Computed values

Within ωB97X-D3(BJ), the transition state of the gas-phase protolysis Sc(Me-amd)3 + N2H4 → Sc(Me-amd)2(NH2NH) + HMe-amd (singlet path; HMe-amd: N,N'-dimethylacetamidine, Me-amd: N,N'-dimethylacetamidinate) is found to have a magnitude of the imaginary frequency of 1089 cm-1 and a total Hirshfeld charge on the first reactant's atoms of -0.11 e.
A C atom (in a molecule with no bond to the surface; bonded to 4 C) of intact adsorbed tBuCOOH on (0001)-oriented β-Si3N4 with surface concentrations of 6.0 × 10¹⁴ NH2/cm² and 6.0 × 10¹⁴ NH/cm² (0.67 nm⁻² coverage) was studied in PBEsol ΔSCF on r2SCAN+rVV10 geometries (remark: its lab check passed, but had no case like this), where its core-level C 1s binding energy (from the vacuum level of the adsorbate-free surface, calibrated to one measured line) equals 289.64 eV.
H2O2* + O* → OOH* + OH* on Mo(110) (10.7 O/nm² precoverage) (A = 1.12 nm²) was studied in harmonic transition-state theory on optB88-vdW//rev-vdW-DF2 (remark: the same calculation in rev-vdW-DF2 missed its lab check on clean surfaces' barriers; a bond is so stretched that an adsorbate may be little more than its pieces; a pose with a barely broken bond is lower; includes a transfer of charge that depends on the cell, and is probably overstated; an adsorbed state may be short-lived; the layer has a lower arrangement that the search missed; the layer rearranges into a higher form than its reference, and a lower one may exist; only an estimate, as no saddle converged), where its log10 of the backward rate constant in s⁻¹ (300 °C, per site at unit coverages) equals 2.8.
Ca on Hf's site next to a vacancy of O in monoclinic HfO2 (space group P21/c) (charge -1, spin 1/2, on the O site with 3 Hf at a mean 2.08 Å, about C1 symmetry, nucleus: O with 3 Hf at 2.04 to 2.18 Å, 3.73 Å from the atom with the most spin) was studied in DD-PBE0 on HSE06 geometries, where its isotropic ¹⁷O hyperfine coupling a equals -7.81 MHz, its axial ¹⁷O hyperfine coupling b (A∥ = a + 2b) equals -1.41 MHz, its quadrupole coupling eQVzz/h of ¹⁷O equals 1.13 MHz and its net spin on the atom (in its Voronoi cell) equals 0.035 electrons.
Within DFT-r2SCAN, nitrogen on the oxygen site near the interface of a-Al2O3 on a-InGa3Zn2O8 (site with 2 Ga and 2 Zn neighbors in amorphous InGa3Zn2O8, 2.5 Å away from interface 1) (remark: one site in one model; a metastable level in HSE06; the glass itself may hold the carrier; includes a wider rearrangement of the stack; not converged with the cell's size; an unsure charge correction; the same calculation in HSE06 missed its lab check) is found to have a transition level above valence band of amorphous InGa3Zn2O8 (+4/+3) of 1.14 eV, a transition level above valence band of amorphous InGa3Zn2O8 (+3/+2) of 1.11 eV and a transition level above valence band of amorphous InGa3Zn2O8 (+2/+1) of 1.59 eV.
an N dangling bond (backed by three Ga) with Se in place of the N near the interface of SiO2 on the polar faces of GaN (1.1 Å into the GaN from interface 2, the N face, (000-1), of GaN against SiO2) was studied in HISS (remark: one site in one model; shallow levels aren't counted; its depth differs with its charge), where its stable charge with the Fermi level at the VBM of GaN equals 2 e and its stable charge with the Fermi level at the CBM of GaN equals 0.00 e.
Within DFT-r2SCAN, yttrium interstitial in amorphous Ru50Ti50 (largest interstitial voids as initial sites, relaxed, arithmetic mean over sites) (remark: this method missed its lab check; a learned potential made the glass; the glass settled further at some sites; single hops understate the barrier to diffusion) is found to have a barrier of the easiest single hop of 1.66 eV.
an MFM capacitor at V = 0 (film: Pca21 Hf0.5Zr0.5O2 (001), both electrodes: TiN (111) with Ti termination) (8 cation planes thick, ordered alloy, rock-salt TiN strained to fit the film, abrupt single-domain model, polarization counted from cubic fluorite, with Ta in place of the metal of the electrode's first plane at its top interface, polarized away from the top interface, at the interface that the polarization points away from) was studied in r2SCAN+rVV10 (remark: not checked against measurements; the film became distorted at an interface), where its areal density of contacts from the film's O to the electrode's Ta equals 22.7 per nm², its shortest length of contacts from the film's O to the electrode's Ta equals 2.09 Å, its mean length of contacts from the film's O to the electrode's Ta equals 2.19 Å, its areal density of contacts from the film's Zr to the electrode's Ta equals 13.9 per nm², its shortest length of contacts from the film's Zr to the electrode's Ta equals 2.89 Å and its mean length of contacts from the film's Zr to the electrode's Ta equals 3.52 Å.